DFT results

- initially bare GaAs(110), after adsorbing 3.0 F per nm², removal of one surface atom as GaF3(g), 1.35 nm² cell: HSE06//r2SCAN+rVV10 (remark: not checked against measurements; a rebuilt layer, which a real surface needn't reach; an upper bound) ΔE_removal at the most favorable site found, with any ligands drawn from the surface 4.47 eV
- rutile TiO2 with 1 Bi for Ti and 1 Ta for Ti in 16 formula units, lowest arrangement found, stress-free, space group P1, the ideal rutile cell's axes a ≤ b: PBEsol on r2SCAN+rVV10 geometries (remark: not checked against measurements; the rutile cell can't hold a distortion that may lower it) site-averaged aa component of the Ta Born effective charge tensor 7.20 e, bb component of the Born effective charge tensor averaged over Ta sites 7.16 e, ⟨Z*_cc⟩ of Ta 8.91 e, site-averaged aa component of the O Born effective charge tensor -3.08 e, bb component of the Born effective charge tensor averaged over O sites -3.08 e, ⟨Z*_cc⟩ of O -3.69 e